DFT results

PaYS4 (space group No. 12) by r²SCAN+rVV10 → electron mass within layers 3.5 m_e, electron density of states mass 9.0 m_e, effective density of conduction states at 300 K 6.8e+20 per cm³, distance to the next conduction band 0.00 eV, hole mass 0.89 m_e, hole mass within layers 0.79 m_e
C15H10O6Zn (space group No. 13) by r²SCAN+rVV10 → electron mass within layers 13 m_e, electron density of states mass 9.1 m_e, effective density of conduction states at 300 K 6.9e+20 per cm³, distance to the next conduction band 0.03 eV, hole mass 7.7 m_e, hole mass within layers 13 m_e
SnZrBr6 (space group No. 12) by r²SCAN+rVV10 → electron mass within layers 1.0 m_e, electron density of states mass 3.1 m_e, effective density of conduction states at 300 K 1.4e+20 per cm³, distance to the next conduction band 0.13 eV, hole mass 0.47 m_e, hole mass within layers 0.32 m_e
ordered ZrTe0.5S1.5 (space group No. 12) by r²SCAN+rVV10 → electron mass within layers 0.61 m_e, electron density of states mass 2.2 m_e, effective density of conduction states at 300 K 8.3e+19 per cm³, distance to the next conduction band 0.06 eV, hole mass 0.25 m_e, hole mass within layers 0.17 m_e
PtSeBr2 (space group No. 2) by r²SCAN+rVV10 → electron mass within layers 0.61 m_e, electron density of states mass 1.4 m_e, effective density of conduction states at 300 K 4.1e+19 per cm³, distance to the next conduction band 0.29 eV, hole mass 1.2 m_e, hole mass within layers 1.7 m_e
TlOBr (space group Pmmn) by r²SCAN+rVV10 → electron mass within layers 0.21 m_e, electron density of states mass 0.21 m_e, effective density of conduction states at 300 K 2.4e+18 per cm³, distance to the next conduction band 2.31 eV, hole mass 1.5 m_e, hole mass within layers 1.1 m_e
C2H6Ag2N12 (space group No. 15) by r²SCAN+rVV10 → electron mass within layers 9.6 m_e, electron density of states mass 13 m_e, effective density of conduction states at 300 K 1.1e+21 per cm³, distance to the next conduction band 0.00 eV, hole mass 1.9 m_e, hole mass within layers 1.9 m_e
C12H14O16Zn3 (space group P-1) by r²SCAN+rVV10 → electron mass within layers 6.7 m_e, electron density of states mass 10 m_e, effective density of conduction states at 300 K 8e+20 per cm³, distance to the next conduction band 0.01 eV, hole mass 12 m_e, hole mass within layers 14 m_e
C4H7CdN3O6S (space group No. 2) by r²SCAN+rVV10 → electron mass within layers 11 m_e, electron density of states mass 12 m_e, effective density of conduction states at 300 K 1.1e+21 per cm³, distance to the next conduction band 0.03 eV, hole mass 3.2 m_e, hole mass within layers 3.5 m_e
Ge2BrF4 (space group C2) by r²SCAN+rVV10 → electron mass within layers 0.81 m_e, electron density of states mass 0.79 m_e, effective density of conduction states at 300 K 1.8e+19 per cm³, distance to the next conduction band 0.87 eV, hole mass 3.9 m_e, hole mass within layers 3.2 m_e
Cu(OH)F (copper(II) hydroxyfluoride) (space group No. 14) by r²SCAN+rVV10 → electron mass within layers 3.8 m_e, electron density of states mass 7.3 m_e, effective density of conduction states at 300 K 4.9e+20 per cm³, distance to the next conduction band of its spin 0.27 eV, hole mass 7.4 m_e, hole mass within layers 5.7 m_e
InLiP2Se6 (space group No. 5) by r²SCAN+rVV10 → electron mass within layers 0.22 m_e, electron density of states mass 0.31 m_e, effective density of conduction states at 300 K 4.3e+18 per cm³, distance to the next conduction band 1.10 eV, hole mass 0.76 m_e, hole mass within layers 0.55 m_e